According to optB88-vdW//rev-vdW-DF2, splitting of chemisorbed CH₂CH into adsorbed CH₂C and a hydrogen adatom on Si-terminated WSi₂(112) with the tetragonal structure (remark: not checked against measurements; the surface itself rearranges) has a reaction energy with each species adsorbed separately of -0.14 eV.

According to r²SCAN+rVV10, the reaction P (adatom) + Si (top layer) → P (top layer) + Si (adatom) (an adatom's exchange into the top layer) on 2×1-reconstructed clean Si(001) surface at −1.5% biaxial in-plane strain (2.29 nm² simulation cell) (remark: not checked against measurements) has a reaction energy, E(products) − E(reactants) of 0.03 eV.

According to rev-vdW-DF2, the reaction C2H6* → 2 CH3* on Mo/N-terminated β-Mo2N(001) (remark: not checked against measurements) has a reaction energy with each species adsorbed separately of 0.00 eV.

At the r²SCAN+rVV10//rev-vdW-DF2 level, the surface reaction Al(CH₃)₂Cl(ads) + CuCl(ads) → Al(CH₃)₂Cl₂(ads) + Cu(ads) on Al-terminated θ-CuAl₂(001) (remark: this method puts whole depositions too far uphill; the surface itself rearranges) shows a reaction energy with each species adsorbed separately of -0.11 eV.

At the RPBE//rev-vdW-DF2 level, the reaction Ti(N(CH3)2)3(Cp)* + H* → Ti(N(CH3)2)2(Cp)* + HN(CH3)2* on Si-terminated C54-TiSi2(111) (remark: this method puts whole depositions too far uphill) shows a reaction energy with each species adsorbed separately of -0.41 eV.

At the HSE06-D3(BJ)//r²SCAN+rVV10 level, the reaction O-[C4H12NSi]* + MoCp2H2 → O-MoH(C5H5)2* + [C4H12NSi]H (MoCp2H2 = bis(cyclopentadienyl)dihydridomolybdenum) at a full inhibitor layer of bis(dimethylamino)dimethylsilane (bound by SiMe2(NMe2)2 + H* → SiC4H12N* + C2H7N; 1.8 per nm²) on amorphous Al2O3 with 7.2 OH per nm² (1.11 nm² cell) (remark: not checked against measurements; one patch of a glass that a learned potential made; the slab has a lower form) shows a ΔE, separated reactants → adsorbed products of 1.45 eV.

At the rev-vdW-DF2//r²SCAN+rVV10 level, the reaction SiH4(g) + NH2* → NH(SiH3)* + H2(g) (exchange with a surface group; the molecule's Si atom gives one of its own H atoms to the leaving group, and takes the surface's) at a surface Al atom on otherwise H-covered AlN(0001) (H on three top atoms in four, a neighbouring Al bears H, 1.00 nm² cell) (remark: not checked against measurements; the surface rearranged as it relaxed) shows an energy of the separated products relative to the separated reactants of -0.40 eV.

According to r²SCAN on r²SCAN+rVV10 geometries, the reaction Si-CH3 + H2O → Si-OH + CH4 of one molecule with one Si-CH3 bond in hydrogenated amorphous silicon carbonitride (SiCN:H) with 39% H (modelled as Si36N22C28H54) (at one 1.87 Å bond picked as typical, with the attacked Si bonded to 2 N and 2 C, and the leaving C to 3 H and 1 Si at angles of 110°, 111° and 113° to the bond) (remark: the same calculation in r2SCAN+rVV10 missed its lab check on reaction energies; the glass is a bond-switching model) has a ΔEr (free gas + empty glass → reacted glass + free gaseous byproduct, < 0 if favorable) of -1.29 eV.

According to ωB97M-V//r²SCAN+rVV10, the reaction O-[C3H9Si]* + Ta(NMe2)5 → O-Ta(NMe2)4* + [C3H9Si]NMe2 (Ta(NMe2)5 = pentakis(dimethylamido)tantalum) at a full inhibitor layer of (dimethylamino)trimethylsilane (bound by SiMe3(NMe2) + H* → SiC3H9* + C2H7N; 0.7 per nm²) on methylated amorphous SiO₂ as a model for SiOCH, with 2.8 Si–CH₃ nm⁻² and 1.4 OH nm⁻² (1.45 nm² periodic slab model) (remark: not checked against measurements; one patch of a glass that a learned potential made; the slab may have a lower form) has a ΔE, separated reactants → adsorbed products of -0.83 eV.

According to rev-vdW-DF2, the reaction cyclo[C(CHCH)CHCHCHCH]* → cyclo[C(CHC)CHCHCHCH]* + H* on Mo(110) (remark: not checked against measurements) has a reaction energy with each species adsorbed separately of -0.25 eV.

At the optB88-vdW//rev-vdW-DF2 level, SiI₃N(C(CH₃)(NCH(CH₃)₂))(CH(CH₃)₂)* → iPr-amd* + SiI₃* on the Si-terminated CoSi₂(111) surface (iPr-amd: N,N'-diisopropylacetamidinate) (remark: not checked against measurements; a lower, chelated state may have been missed) shows a reaction energy with each species adsorbed separately of -1.69 eV.

According to RPBE//rev-vdW-DF2, Al(C₂H₅)F* → Al(C₂H₅)* + F* on Al/Ni-terminated NiAl(110) (remark: this method puts whole depositions too far uphill) has a reaction energy with each species adsorbed separately of 0.66 eV.

According to optB88-vdW//rev-vdW-DF2, the CCHCHCCHC* fragmentation step giving CCHCHC* + CHC* on an Ru(0001) slab (remark: not checked against measurements) has a reaction energy with each species adsorbed separately of 0.01 eV.

According to RPBE//rev-vdW-DF2, the surface reaction cyclo[C(CH₃)(SiCl₂)CHCHCHCH](ads) → cyclo[C(CH₃)(SiCl)CHCHCHCH](ads) + Cl(ads) on ScSi(010) with Sc/Si termination (cell with c < a < b) (remark: not checked against measurements; the program warned about an electronic state) has a reaction energy with each species adsorbed separately of 0.36 eV.

According to r²SCAN+rVV10//rev-vdW-DF2, the Ir(CO)₄* fragmentation step giving Ir(CO)₃* + CO* on an Ir(111) slab (remark: this method puts whole depositions too far uphill; a ligand is bound by another atom than usual) has a reaction energy with each species adsorbed separately of -0.66 eV.

At the r²SCAN+rVV10 level, the reaction HfCl4 → HfCl3* + Cl* at a full inhibitor layer of 1,2,4-triazole (bound by triazole → C2H2N3* + ½ H2; 5.4 per nm²) on bare Cu(111) (1.48 nm² cell) (remark: not checked against measurements; the inhibitors move aside, over an unknown barrier) shows a ΔE, separated reactants → adsorbed products of -1.92 eV.